First-principles data

With r2SCAN0, we obtain for the neutral F vacancy (site 3 of 3) in MgCoF5 [C2/c] (supercell of 28 atoms) (remark: not the ground state) a calculated energy gap between occupied and unoccupied states of 1.486 eV, a total spin moment per cell of 15 μB and a maximum local spin moment of 3.362 μB.
Calculations on the neutral Sn vacancy in Zr3Nb2Sn3 [P63/mcm] (32-atom supercell, referenced to the pure elements) with r2SCAN yield an E_form of 3.76 eV.
Calculations on the (110) surface of MgNi2Sb [Fm-3m] (10.8 Å film) with PBEsol yield a surface formation energy of 0.93 J/m^2.
Calculations on the neutral Be vacancy in BeZnS2 [Pna21] (supercell of 32 atoms) with r2SCAN+D3(BJ) (remark: doubtful: the moment doesn't fit the electron count, so bands are partly filled on this k-mesh) yield a total spin moment per cell of 1.855 μB and a maximum local spin moment of 0.237 μB.
With N12, we obtain for the (001) surface of SrLa5In6 [Immm] (8.3 Å film) a N(E) within ~0.2 eV of EF of 1.450 states/eV per atom.
With r2SCAN+D3(BJ), we obtain for a freestanding sheet of In2Ga2Se5Te [Cm] (number of layers: 2) (remark: doubtful) a conduction band minimum below the vacuum level of 5.93 eV.
Calculations on NbTi3O8 [C2/m] with r2SCAN yield a lattice parameter a of 9.320 Å, a cell length b of 5.960 Å and a c of 4.660 Å.
Calculations on the neutral Cu vacancy in Ni2Cu3Al3 [P-62m] (supercell of 24 atoms) with HSE06 yield a N(E) within ~0.4 eV of EF of 0.261 states/eV per atom.
With PET-OMAD-S (machine-learned potential), we obtain for neutral interstitial In in Sr2In [P31m] (supercell of 27 atoms, under strontium-rich conditions) an E_form of 0.29 eV.
Calculations on SrAgTeF [P4/nmm] with PET-MAD-S 1.6+D3(BJ) (machine-learned potential) yield a formation energy of -2.20 eV per atom.
Calculations on F substituting for O (site 4 of 8) in HfTiGe2O8 [Cm] (1 in 24) with HSE06 yield a substitution energy of -0.19 eV.
Calculations on LaScC [Pmmn] with HSE06 yield a calculated bandgap of 0.00 eV.
With PBEsol, we obtain for neutral interstitial Cl in KNa2SbCl6 [R3] (supercell of 30 atoms) a maximum host-atom displacement of 1.484 Å.
With r2SCAN, we obtain for MoPd2 [R-3m] a N(E) within ~0.2 eV of EF of 0.997 states/eV per atom and a Fermi-surface average of vF of 4.362 10⁵ m/s.
With OFR2, we obtain for neutral interstitial Ba in Ba2MgZn3Ga4 [P-4m2] (30-atom supercell, referenced to the pure elements) (remark: doubtful: it includes the strain energy of another functional's geometry) an E_form of 2.63 eV.
With PBEsol, we obtain for a (11-20)-oriented film of Ca2LaAg2Ge2 (around 11 Å in thickness, indices relative to the ordered structure's axes, outermost Ag exchanged for Li) a workfunction of 3.00 eV.
Calculations on Cd3ZnTe4 [Pmc21] with SOGGA (remark: doubtful: it includes the strain energy of another functional's geometry) yield a formation energy of -0.31 eV per atom.
Calculations on a Cd-for-Ca substitution (4-fold site) in Ca3SnF2 [Cmcm] (1 of 12 replaced) with GAM yield a calculated energy gap between occupied and unoccupied states of 0.081 eV.
Calculations on MgCdZn3Te5 [Cm] with HISS+SOC yield a calculated bandgap of 2.20 eV.
With r2SCAN, we obtain for a (110)-oriented film of Fe5O8 (~10 Å thick) a net magnetic moment μ of 1.23 μB/atom.
With MACE-MPA-0 (machine-learned potential), we obtain for the (010) surface of Nb2Co3Cu [Ama2] (12.3 Å film) a surface formation energy of 2.19 J/m^2.
With TM, we obtain for a Sn-for-Ta substitution in TaNb2MoC2 [P3m1] (1 of 4 replaced) (remark: doubtful: it includes the strain energy of another functional's geometry) a substitution energy of 2.66 eV.
With optB88-vdW, we obtain for Cd substituting for Si in A15 Nb3Si [Pm-3n] (1 in 8) (remark: doubtful: it includes the strain energy of another functional's geometry) a substitution energy of 2.07 eV.
With HSE06, we obtain for CaYPS [R3m] a lattice parameter a of 4.028 Å, a c of 19.87 Å, a density of 3.426 g/cm³, a mean nearest-neighbor separation of 2.818 Å and a mean nearest-neighbour (NN) distance of sulfur for a coordination number of 6 of 2.890 Å.